First-principles data

Rb₂CaF₂I₂ (#139) by PBEsol+D3 -> incompressibility 25 GPa